Within HSE, MnZnLi2F6 (R3, no. 146) is found to have a theoretical min. direct gap of 5.25 eV. BaTl2O2 (R-3m, no. 166) was studied in r²SCAN, where its theoretical min. direct gap equals 2.08 eV.